Computed values

HSE06 on r2SCAN+rVV10 geometries predicts that a free-standing (0001) film of 8 cation layers cut from layered hexagonal (P63/mmc) AlN (Miller indices referred to a 3.3 × 3.3 × 4.1 Å cell, clean surface) (remark: not checked against measurements; the k-mesh can miss a band edge) has an IP (average of both sides) of 5.82 eV, an E_vac − E_CBM averaged over both faces of 1.35 eV and a theoretical band gap (counting any surface states) of 4.5 eV.

HSE gives C at the Si position adjacent to C at the N position in beta-Si3N4 (charge +2, spin 1/2, on the N site with 3 Si at a mean 1.73 Å, about Cs symmetry, nucleus: N with 1 C at 1.44 Å and 2 Si at 1.74 Å, 1.44 Å from the atom with the most spin) a spin-up minus spin-down p occupation in the atom's PAW sphere of 0.010 electrons.

ωB97X-D3(BJ) gives gaseous IrH(SiH3)Cp(CO) a dipole moment of 4.08 D.

r2SCAN ΔSCF gives O on C's site in 4H-SiC (space group P63mc) (4H polytype, charge 0, on the C site with 4 Si at 1.89 Å, atom: Si with 1 O at 1.68 Å and 3 C at 1.84 to 1.91 Å, 1.7 Å from the defect) (remark: such values missed their lab check; the frozen core may make Si's shifts 10 to 20% too large) a Si 2p BE shift referenced to the same crystallographic site in the pristine host of 0.65 eV, a ΔEB(Si 2p) relative to the perfect-crystal Si site average of 0.67 eV, an initial-state contribution to the Si 2p core-level shift relative to the same site in the perfect crystal of 0.51 eV and a core-hole screening component of the silicon 2p XPS chemical shift vs. the same crystallographic site in the defect-free crystal of 0.14 eV.

DD-PBE0 on HSE06 geometries predicts that interstitial Nb in diamond cubic Si (space group Fd-3m) (charge +2, spin 3/2, about Td symmetry, nucleus: Si with 4 Si at 2.35 to 2.44 Å and 1 Nb at 2.79 Å, 2.79 Å from the atom with the most spin, mean of 6 alike) (remark: sensitive to the k-mesh; the isotropic part lacks core polarization) has a ²⁹Si isotropic hyperfine coupling constant of -1.02 MHz and an axial component b of the ²⁹Si hyperfine tensor (A∥ = a + 2b) of -4.42 MHz.

r2SCAN+rVV10 gives ZrCp2Me2 adsorbed on α-cristobalite SiO2(101) with 4.9 single silanols per nm² (undissociated, 0.61 molecules/nm²) (remark: this method missed its lab check) an adsorption energy E_ads (negative = exothermic) of -0.87 eV.

harmonic transition-state theory on RPBE//rev-vdW-DF2 gives the decomposition of adsorbed SiBr2Cl2 to adsorbed SiBrCl2 and adsorbed Br on the silicon-terminated (10-11) face of hexagonal MoSi2 (remark: the surface itself rearranges; the reactant is unbound in this method, so this means little) a log10(kf/s⁻¹) at 200 °C of 2.8, a log10(kf/s⁻¹) at 300 °C of 4.5 and a log10(kf/s⁻¹) at 400 °C of 5.8.

r2SCAN+rVV10 predicts that one O adatom on unsupported puckered single-layer GeSe (remark: the same atoms are lower as another defect; not checked against measurements) has a binding energy of the free neutral atom to the sheet (positive if bound) of 4.15 eV.

r2SCAN+rVV10 gives a surface Al atom (bonded to 6 Ru and 2 Al, and to F of the adsorbate; 0.2 Å above the adsorbate-free surface's top heavy atom; one of 2 alike) beside intact adsorbed SiF4 on bare RuAl(110) (coverage 1.00 per nm²) (remark: partly dissociated, with a bond stretched by over 18%; at best metastable, as a reacted form is lower) a shortest Al–Ru bond length of 2.58 Å, a largest bonded Al–Ru distance of 2.68 Å, a lower end of the Al–Al bond-length range of 2.97 Å, a maximum Al–Al bond length of 3.01 Å and a r(Al_surf–F_ads) of 1.87 Å.

optB88-vdW//rev-vdW-DF2 gives adsorbed SiCl on the Si-terminated (112) surface of tetragonal WSi2 (supercell area of 1.24 nm²) (remark: not checked against measurements; the surface itself rearranges) an average formation energy ΔE_form per adsorbed species at 6.4 adsorbates/nm², with gaseous SiH4, HCl and H2 as references of -1.18 eV and an average formation energy ΔE_form per adsorbed species at 10.5 adsorbates/nm², with gaseous SiH4, HCl and H2 as references of -0.92 eV.

harmonic transition-state theory on optB88-vdW//rev-vdW-DF2 gives the loss of one H atom from adsorbed CH3CHOH to the Ru(0001) surface, leaving CH3CHO* and H* (remark: the same calculation in rev-vdW-DF2 missed its lab check on barriers) a log10(kf/s⁻¹) at 200 °C of 7.4, a log10(kf/s⁻¹) at 300 °C of 8.4, a log10(kf/s⁻¹) at 400 °C of 9.2 and a 300 °C reverse rate constant per site at unit coverages, log10(k/s⁻¹) of 2.7.

DLPNO-CCSD(T)/CBS//B3LYP-D4 plus ωB97M-V/SMD solvation predicts that the aqueous cleavage of the Si-Si bond of Si(SiH3)(NH2)(OH)-SiH3 (a cluster model of silicon with nitrogen) by OH⁻ (3 further explicit waters, etchant at 1 mol/L, associative path) (remark: this method missed its lab check; the change with temperature is unreliable) has a log10 of the reaction rate per bond in 1/s from the Eyring equation at 80 °C with 1 M etchant of 4.5.

r2SCAN+rVV10 gives one He atom in Si4O5N2 in non-crystalline form (saddle point at the diffusion bottleneck in one simulation cell, ring of 7 Si + 1 N + 6 O, center 1.94 Å from the nearest unperturbed host atom, closest contact d(He–O) = 2.20 Å) (remark: a learned potential made the glass) a highest harmonic frequency of the guest (host atoms fixed) of 630 1/cm and a 2nd highest harmonic vibrational wavenumber of the guest in the rigid glass of 290 1/cm.

r2SCAN with HSE06 band edges + a polaron self-interaction correction predicts that Y on Zr's site in HfZrO4 (space group P-1) (an ordered alloy) (remark: a charge may not be stable; less sure for a partly filled d or f shell; the host's gap may be too narrow; the carriers probably lie mostly on the host's atoms; this method missed its lab check) has a charge-state transition level (+1/0) referenced to the VBM of 0.65 eV, a charge-state transition level (+1/0) under the CBM of 4.73 eV, a charge-state transition level (0/-1) referenced to the VBM of 0.79 eV and a charge-state transition level (0/-1) under the CBM of 4.59 eV.

ωB97X-D3(BJ) gives the transition state (TS) of MoCl5(g) + SiH(NH2)3(g) → MoHCl4(g) + SiCl(NH2)3(g) (doublet path; second reactant: a molecular model of a hydride on nitride; surface modeled: silicon nitride) a Mo-Cl distance (breaking bond) of 2.47 Å, a Mayer bond order of the scissile molybdenum–chlorine bond of 0.69, a Si-H distance (breaking bond) of 1.69 Å, a Mayer bond order of the scissile silicon–hydrogen bond of 0.31, a bond-forming Mo···H distance of 1.73 Å and a Mayer bond order of the forming Mo-H bond of 0.56.

harmonic transition-state theory on RPBE//rev-vdW-DF2 predicts that H abstraction from adsorbed SiH2OC(CH3)(CHC(CH3)(O)), giving SiHOC(CH3)(CHC(CH3)(O))* + H*, on Co/Si-terminated CoSi(100) has a log10(kf/s⁻¹) at 200 °C of 8.6, a log10(kf/s⁻¹) at 300 °C of 9.5 and a log10(kf/s⁻¹) at 400 °C of 10.2.

optB88-vdW//rev-vdW-DF2 predicts that Al(CH3CH(CH2)CH3)2(N(CH3)2) adsorbed on Al-terminated γ-TiAl(110) (remark: the same calculation in rev-vdW-DF2 missed its lab check on binding energies) has an adsorption free energy in the harmonic approximation at 200 °C and 10 Pa of -0.38 eV, an adsorption free energy in the harmonic approximation at 300 °C and 10 Pa of -0.06 eV and an adsorption free energy in the harmonic approximation at 400 °C and 10 Pa of 0.25 eV.

r²SCAN gives wurtzite AlN doped with 33.3% Gd on the cation sites ((0001) film, 0% biaxial strain, one Al32Gd16N48 SQS) (remark: not checked against measurements) a static relative permittivity εr normal to c at constant strain of 10.87 and a static relative permittivity εr along c at constant strain of 13.88.

ωB97M-V/SMD//B3LYP-D4 predicts that Si cluster model SiH2(OH)-SiH2OH undergoing Si-Si oxidation by aqueous peroxyacetic acid (3 extra explicit H2O, [etchant] = 1 M, multistep oxidation pathway) (remark: this method missed its lab check; the change with temperature is unreliable) has a maximum Gibbs energy rise from the reactants or any minimum to a later transition state at 80 °C of 85.2 kJ mol⁻¹ and a log10 of the reaction rate per bond in 1/s from the Eyring equation at 80 °C with 1 M etchant of 0.3.

scalar-relativistic PBE0 predicts that the argon–potassium neutral-atom pair in isolation (lowest-energy electronic solution found, head-on encounter, energy as ECM) (remark: not checked against measurements) has an internuclear separation at closest approach for E = 1 eV of 2.383 Å, an internuclear separation at closest approach for E = 3 eV of 2.069 Å, an internuclear separation at closest approach for E = 10 eV of 1.715 Å, an internuclear separation at closest approach for E = 30 eV of 1.369 Å, an internuclear separation at closest approach for E = 100 eV of 0.988 Å and an internuclear separation at closest approach for E = 300 eV of 0.724 Å.

scalar-relativistic r2SCAN gives the potassium–lead neutral-atom pair in isolation (zero of energy at infinitely separated atoms, lowest electronic state obtained) (remark: not checked against measurements; lacks spin-orbit coupling, which matters here) an interatomic potential at 2.8 Å of -1.074 eV.

r2SCAN+rVV10 gives polar orthorhombic (Pca21) ZrO2 with Ba on 3.12% of the cation sites and compensating vacancies on 1.56% of the O sites ((001) film at -3% biaxial strain, one quasi-random Zr31BaO63 cell, uniform polarization reversal with the polar and spacer layers swapping roles) (remark: not checked against measurements) an energy barrier for polarization reversal of 72.9 meV per formula unit, a reaction energy of polarization switching, E_final − E_initial, without dopant rearrangement of 43.5 meV per formula unit and a Psp (half the switching charge along c) of 59.0 μC cm⁻².

ωB97M(2)//PBE0-D3(BJ) predicts that the gas-phase reaction TaF4(NHMe) → TaF4 + NHMe (remark: not checked against measurements) has a BDE at 298 K of 392.9 kJ mol⁻¹.

rev-vdW-DF2 on r2SCAN+rVV10 geometries predicts that the reaction Si-C + HF → Si-F + H-C of one molecule with one Si-C bond in amorphous SiOCN with 11% H (modelled as Si40O40N18C10H14) (at one 1.98 Å bond picked for a low product, with the attacked Si bonded to 3 O and 1 C, and the leaving C to 2 H and 2 Si at angles of 101°, 102° and 140° to the bond) (remark: the same calculation in r2SCAN+rVV10 missed its lab check on reaction energies; the glass is a bond-switching model) has a ΔEr with respect to the isolated gas molecule and the empty glass host (exothermic if < 0) of -2.94 eV.

r²SCAN gives Ni impurity at the Sigma 11 (113) symmetric tilt boundary about [1-10] in fcc Rh (substitutional at the most open Rh site, one solute per 0.84 nm²) (remark: this method missed its lab check) an energy of the segregated solute minus that of the solute on a substitutional site in bulk Rh of 0.05 eV.

r2SCAN-D4//ωB97X-D3(BJ) predicts that the gas-phase formation of Ti(OOH)Cl3 and HCl from TiCl4 and H2O2 by protonolysis (remark: the same calculation in ωB97M-V missed its lab check on activation energies) has an enthalpy of activation at 298 K (singlet pathway, from separated reactants) of 5.2 kJ mol⁻¹.

r2SCAN+rVV10 predicts that wurtzite Al0.75Sc0.25N with La on 8.33% of the cation sites ((0001) film at +2% biaxial strain, one quasi-random Al32Sc12La4N48 cell, lowest unconstrained path found for polarization reversal in 48 formula units) (remark: not checked against measurements) has an energy barrier for polarization reversal of 50.4 meV per formula unit.

ωB97M-V//ωB97X-D3(BJ) predicts that gaseous W(SiHCl2)Cl4 has a ground-state spin multiplicity of 2.

rev-vdW-DF2 gives gallium incorporated substitutionally at one lattice site 4.0 Å into ferromagnetic nickel from its (111) surface a z(Ga) − z(top atoms of clean surface) of -3.99 Å, an off-site displacement of Ga of 0.02 Å, a Ga–Ni NN distance of 2.48 Å, a Bader charge on Ga of 0.43 e, a change in the slab's magnetic moment of -2.2 μB and a largest atomic displacement in the host lattice of 0.05 Å.

rev-vdW-DF2//r2SCAN+rVV10 gives the removal of one surface atom as H2O(g) on initially clean m-HfO2(-111) with an adsorbed HCl density of 3.1 × 10¹⁴ cm⁻² (1.31 nm² supercell) (remark: not checked against measurements; a rebuilt layer, which a real surface needn't reach; an upper bound) an energy of removal at the most favourable site found, using surface ligands where any are needed of 1.95 eV.

ωB97X-D3(BJ) predicts that gaseous PHF2⁺ (doublet, cation of: difluorophosphine) has a Hirshfeld charge of the phosphorus atom of 0.82 e, a Hirshfeld charge of the hydrogen atom of 0.14 e, a Hirshfeld (stockholder) charge of each F atom of 0.02 e, an integrated spin density on the P atom (Hirshfeld partitioning) of 0.70, an integrated spin density on the H atom (Hirshfeld partitioning) of 0.12 and a Hirshfeld atomic spin population of each F of 0.09.

HSE gives interstitial Ti diffusion in monoclinic Ga2O3 (path: the lowest for long-range travel along one line, charge +4) (remark: not checked against measurements) a migration barrier of 0.84 eV.